Calculated properties

* orthorhombic IrCoZn6 in Pmm2, neutral Zn-site vacancy (VZn) (site 2 of 4), 32 atoms per supercell: DFT-r2SCAN near-Fermi-level density of states (DOS, window half-width ≈ 0.4 eV) 0.408 states/eV per atom
* tetragonal Ti3Ru in P4/mmm: DFT-PBEsol near-Fermi-level density of states (DOS, window half-width ≈ 0.4 eV) 1.173 states/eV per atom
* hexagonal WAl5 in P6322, Re incorporated on the Al sublattice (ReAl) (site 2 of 3), x_Re = 2.5%: DFT-r2SCAN near-Fermi-level density of states (DOS, window half-width ≈ 0.4 eV) 0.208 states/eV per atom
* CoPtNi3Al3 in Pm: OFR2 near-Fermi-level density of states (DOS, window half-width ≈ 0.4 eV) 0.618 states/eV per atom
* hexagonal CaPd3Au2 in P6/mmm: DFT (LDA) near-Fermi-level density of states (DOS, window half-width ≈ 0.4 eV) 0.585 states/eV per atom
* tetragonal CuAl4 in I4/mmm: WC near-Fermi-level density of states (DOS, window half-width ≈ 0.4 eV) 0.341 states/eV per atom
* rhombohedral Pd3Se8 in R-3, Fe incorporated on the Pd sublattice (FePd), 1 of 9 replaced: DFT-PBEsol (remark: doubtful: the cells may differ in a second way, such as a distortion that only some of them made, so their differences needn't come from the stated change) near-Fermi-level density of states (DOS, window half-width ≈ 0.4 eV) 0.556 states/eV per atom
* orthorhombic CaCr2B6 in Immm, neutral Ca-on-Cr antisite defect (CaCr), 27 atoms per supercell: HISS near-Fermi-level density of states (DOS, window half-width ≈ 0.4 eV) 0.241 states/eV per atom
* HfZrV4 in F-43m, neutral Zr-on-V antisite, 24-atom cell: DFT (LDA) near-Fermi-level density of states (DOS, window half-width ≈ 0.4 eV) 1.720 states/eV per atom
* monoclinic Mg2Au4Sn in C2/m, neutral Mg-on-Sn antisite defect (MgSn), 42 atoms per supercell: r²SCAN+SOC near-Fermi-level density of states (DOS, window half-width ≈ 0.4 eV) 0.294 states/eV per atom
* rhombohedral Co8Ge5Si3 in R3: DFT-PBEsol near-Fermi-level density of states (DOS, window half-width ≈ 0.4 eV) 0.545 states/eV per atom
* cubic MnRhCoGe in F-43m, Ga incorporated on the Co sublattice (GaCo), x_Ga = 12.5%: DFT-PBEsol near-Fermi-level density of states (DOS, window half-width ≈ 0.4 eV) 0.440 states/eV per atom, spin polarization P close to the Fermi level 17.47 %, net magnetic moment of the simulation cell (spin only) 39.58 μ_B, highest spin magnetic moment among all atomic sites 3.362 μ_B
* orthorhombic In5Al in Cmmm, neutral Al-site vacancy (VAl), 36 atoms per supercell: optPBE-vdW near-Fermi-level density of states (DOS, window half-width ≈ 0.4 eV) 0.474 states/eV per atom
* monoclinic HfTiSe3Te in P21/m, Ta incorporated on the Ti sublattice (TaTi), 1 of 4 replaced: DFT-r2SCAN near-Fermi-level density of states (DOS, window half-width ≈ 0.4 eV) 0.400 states/eV per atom
* monoclinic Ti3WGeSi7 in P2, neutral Ge-on-Si antisite defect (GeSi) (site 7 of 7), 36 atoms per supercell: HISS near-Fermi-level density of states (DOS, window half-width ≈ 0.4 eV) 0.217 states/eV per atom
* Ti2TaRuAl4 in Pmm2: DFT-HSE06 near-Fermi-level density of states (DOS, window half-width ≈ 0.4 eV) 0.472 states/eV per atom
* tetragonal Nb2Mn2Ni2AlGa in P-4m2: DFT-HSE06 near-Fermi-level density of states (DOS, window half-width ≈ 0.4 eV) 0.527 states/eV per atom
* TiCuAl6 in P4/mmm, neutral B interstitial, 32-atom cell: DFT (LDA) near-Fermi-level density of states (DOS, window half-width ≈ 0.4 eV) 0.490 states/eV per atom
* tetragonal CaAg5In in I-4m2, neutral In-site vacancy (VIn), 28 atoms per supercell: DFT-r2SCAN near-Fermi-level density of states (DOS, window half-width ≈ 0.4 eV) 0.333 states/eV per atom
* VCoNi3Si7 in Amm2, Ga substituting for Si (site 3 of 5), 1 in 14: HSE12s near-Fermi-level density of states (DOS, window half-width ≈ 0.4 eV) 0.177 states/eV per atom
* tetragonal ScHfRhZn in P4mm: DFT-r2SCAN near-Fermi-level density of states (DOS, window half-width ≈ 0.4 eV) 0.633 states/eV per atom
* rhombohedral CoCuAl3 in R3m, neutral Al-site vacancy (VAl) (next to 9 Al and 3 Cu), 35 atoms per supercell: HSE03 near-Fermi-level density of states (DOS, window half-width ≈ 0.4 eV) 0.331 states/eV per atom, spin polarization P close to the Fermi level -8.84 %, net magnetic moment of the simulation cell (spin only) 12.91 μ_B, highest spin magnetic moment among all atomic sites 1.894 μ_B
* tetragonal Mg3AgIn12 in P4/mmm: DFT-r2SCAN near-Fermi-level density of states (DOS, window half-width ≈ 0.4 eV) 0.391 states/eV per atom
* monoclinic SrHf14Si9 in C2/m, pair in the middle configuration: SCAN+rVV10 near-Fermi-level density of states (DOS, window half-width ≈ 0.4 eV) 0.515 states/eV per atom
* rhombohedral ZrCo3B2 in R-3m, Ti incorporated on the Zr sublattice (TiZr) (site 1 of 2), 1 of 6 replaced: DFT-r2SCAN near-Fermi-level density of states (DOS, window half-width ≈ 0.4 eV) 0.510 states/eV per atom
* Be6NiZn in R-3m, Ga substituting for Be (next to 10 Be, 1 Ni and 3 Zn), 1 in 24: DFT-PBEsol near-Fermi-level density of states (DOS, window half-width ≈ 0.4 eV) 0.186 states/eV per atom
* monoclinic SnGe3 in C2: SCAN near-Fermi-level density of states (DOS, window half-width ≈ 0.4 eV) 0.048 states/eV per atom
* tetragonal CrFe5Al4 in P4/mmm: DFT-r2SCAN (remark: doubtful) near-Fermi-level density of states (DOS, window half-width ≈ 0.4 eV) 0.847 states/eV per atom, spin polarization P close to the Fermi level -70.96 %, highest spin magnetic moment among all atomic sites 1.188 μ_B
* tetragonal Zr2InSn in P4/mmm, Pb incorporated on the In sublattice (PbIn), 1 of 8 replaced: r²SCAN-L near-Fermi-level density of states (DOS, window half-width ≈ 0.4 eV) 0.551 states/eV per atom
* tetragonal CaPtIn5 in P4/mmm, Fe incorporated on the Pt sublattice (FePt), 1 of 4 replaced: DFT-HSE06 near-Fermi-level density of states (DOS, window half-width ≈ 0.4 eV) 0.322 states/eV per atom, spin polarization P close to the Fermi level -4.03 %, net magnetic moment of the simulation cell (spin only) 2.517 μ_B, highest spin magnetic moment among all atomic sites 3.000 μ_B
* hexagonal Pt3In2 in P63/mmc, Mg incorporated on the In sublattice (MgIn) (site 1 of 3), 1 of 16 replaced: r²SCAN+rVV10 near-Fermi-level density of states (DOS, window half-width ≈ 0.4 eV) 0.244 states/eV per atom
* trigonal Nb4W3C3N4 in P3m1: DFT-PBEsol near-Fermi-level density of states (DOS, window half-width ≈ 0.4 eV) 0.194 states/eV per atom, modulus of rigidity (Hill average) 234.7 GPa, polycrystalline Young's modulus (Hill) 577.2 GPa, C11 642.8 GPa, C12 221.6 GPa, C13 160.3 GPa